First-principles data

LaCu2F6(110) surface in C2/m, slab thickness = 7.4 Å by HISS → calculated band gap 0.91 eV